First-principles data

- reaction Mo(PhMe)2* + O* → Mo(cyclo[C(CH2)CHCHCHCHCH])(PhMe)* + OH* on Mo(110): harmonic transition-state theory on rev-vdW-DF2 (remark: this method missed its lab check on barriers; an adsorbate's ring lies on the surface, and has nearly left its metal) log₁₀(k_−1/s⁻¹), reverse step, per site with θ = 1 for each reacting adsorbate, T = 300 °C -18.2
- amorphous oxide of Ga and Zn in the atomic ratio 1:1, 12 O atoms (those within 4 Å of the defect) at an O vacancy holding one H (charge +1; as H on metal; the missing O was bonded to 2 Ga and 1 Zn; nearest metals Ga at 1.8 Å, Ga at 1.9 Å, Zn at 2.6 Å, Zn at 2.9 Å and Ga at 3.3 Å): r²SCAN (remark: not checked against measurements; a learned potential made the glass; without the cell's charged background, about 0.2 eV higher per unit of positive charge) average initial-state O 1s BE shift vs. the same atoms in the defect-free cell -0.01 eV
- InP (110) surface, bare before adsorption, with 10.9 × 10¹⁴ Cl atoms/cm² adsorbed, reaction 1/2 Cl2(g) → Cl(surface), surface unit cell of 1.47 nm²: r²SCAN+rVV10 (remark: this method missed its lab check on metals; a rebuilt layer, which a real surface needn't reach) average ΔE of reaction over the coverage range from zero to the present coverage -1.77 eV, mean reaction energy between 8.2 nm⁻² and this coverage -1.67 eV
- a shorted capacitor of polar (Pca21) ZrO2 (001) between Nb(110) electrodes, 8 cation planes thick, bcc Nb strained to fit the film, abrupt single-domain model, polarization counted from cubic fluorite: LDA on r²SCAN+rVV10 geometries (remark: not checked against measurements) electric field in the film perpendicular to the interfaces (positive in the polarisation direction) -0.9 MV/cm
- La on Ti's site in amorphous Ti35Al15N50, mean over sites: r²SCAN (remark: not checked against measurements; a learned potential made the glass) ΔE_sub, reference: bulk La, bulk Ti 1.30 eV
- α-alumina in R-3c, substitutional Sc impurity at the Al site, total magnetic moment 1 μB for q = +1 and 0 μB for q = 0: HSE (remark: from an extrapolated curve; such values missed their lab check) E(q = +1, Req of q = 0) − E(q = +1, Req of q = +1) 1.21 eV, Huang–Rhys factor in charge state +1, starting from the geometry of charge state 0 21
- NiSi in Pnma, Sb on Si's site: optB86b-vdW on r²SCAN geometries (remark: not checked against measurements) dissolution energy of Sb with elemental bulk Sb and Si as reference states 1.59 eV
- [GeF(OH)2]⁻ anion in water, singlet trigonal-pyramidal species: ωB97M-V/SMD//B3LYP-D4 with no outer waters E_HOMO -8.435 eV, lowest unoccupied MO energy (orbital may be spatially diffuse) 1.309 eV, continuum solvation energy -272.2 kJ/mol, electric dipole moment with respect to the center of mass 3.35 D
- the reaction CH3CH2NCH2* → CH2CH2NCH2* + H* on Al-terminated Ni2Al3(10-11): r²SCAN+rVV10//rev-vdW-DF2 (remark: not checked against measurements) ΔE of reaction with adsorbates at infinite separation 0.08 eV
- amorphous In-Zn oxide (In:Zn = 5:1), 18 O atoms (those within 4 Å of the defect) at an O vacancy holding two H (charge 0; as two H on metals; the missing O was bonded to 3 In; nearest metals In at 2.0 Å, In at 2.1 Å, In at 2.2 Å, In at 3.3 Å and Zn at 3.3 Å): r²SCAN (remark: not checked against measurements; a learned potential made the glass) average initial-state O 1s BE shift vs. the same atoms in the defect-free cell 0.02 eV
- hydroxylated monoclinic HfO2(-111), with 2.3 terminal OH and 2.3 bridging OH per nm², after adding 3.1 HF per nm², one impact of a neutral 25 eV Ar atom, incident along the normal, on a line that passes 0.31 Å from Hf 2.1 Å below the top and 1.68 Å from O 1.6 Å below the top, slab at 0 K, at the moment of the greatest force on the projectile: r²SCAN molecular dynamics (remark: one trajectory, not a mean) projectile force F_proj 73.4 eV/Å, projectile–Hf nearest-neighbor distance 1.58 Å, depth of the projectile relative to the highest host atom (positive below, negative above) 0.57 Å, projectile kinetic energy 1.23 eV
- Ta replacing Si at the Σ5 (310) symmetric tilt boundary about [001] in fluorite-structured CoSi2, solute at its minimum-energy site, area per solute 0.89 nm²: r²SCAN distance between the tantalum solute and its closest cobalt neighbor 2.53 Å, distance between the tantalum solute and its closest silicon neighbor 2.54 Å, atoms-in-molecules (AIM) charge of the Ta solute atom 1.23 e, Voronoi volume of the Ta solute 14.6 Å^3
- HfZrO4 in Pc, vacancy of O next to a vacancy of Zr, on the O site with 2 Hf + 2 Zr neighbours at a mean 2.19 Å, net spin 0 μB at charge +2 and 1 μB at charge +1, in a metastable form at charge +1: HSE (remark: a lower electronic state was found; one vibration describes it poorly; from an extrapolated curve; such values missed their lab check) Huang–Rhys factor in charge state +1, starting from the geometry of charge state +2 140
- O vacancy near the interface between amorphous SiO2 and monolayer MoS2, SiO2 on top, site in the amorphous SiO2 film, 6.5 Å off interface 2, CN = 2 (Si): HSE06+D3(BJ) (remark: one site in one model; a nearby site is lower; a lower state of another sort isn't counted; includes a wider rearrangement of the stack; not converged with the cell's size; this method missed its lab check) U_eff (q = +1) -3.00 eV
- SiCl2OH on Mo3Si(110) with Si termination and an O precoverage of 11.8 per nm², 1.35 nm² surface supercell: optB88-vdW//rev-vdW-DF2 (remark: the same calculation in rev-vdW-DF2 missed its lab check on clean surfaces; the surface itself rearranges; the layer rearranges into a lower form than its reference) reaction energy of formation from gaseous H2O, SiH4, HCl and H2 -3.10 eV, change in E_ads with respect to the pristine surface (positive = less strongly bound) 0.74 eV
- cleavage of Al(CH3)Br* into Al(CH3)* + Br* on a D0₂₃ ZrAl3(110) slab terminated by Al: RPBE//rev-vdW-DF2 (remark: this method puts whole depositions too far uphill) ΔE of reaction with adsorbates at infinite separation -0.15 eV